DFT results

Crystal & Symmetry & Method & Result \\
\hline
Cs2MgCdAs2 & P-4m2 & HSE06 & calculated E$_{gap}$ 1.27 eV \\
Pd$_{6}$SnBi$_{2}$ & #8 & r2SCAN & electronic density of states near the Fermi level (within about 0.4 eV) 0.363 states/eV per atom \\
MnFeCo$_{4}$Ni$_{4}$ & #25 & MEAM (force field) & compression modulus 193 GPa \\
BaAu2SnSb & I-4m2 & PBEsol & frequency of the lowest Γ-point optical mode (negative values denote imaginary frequencies) 35.81 1/cm \\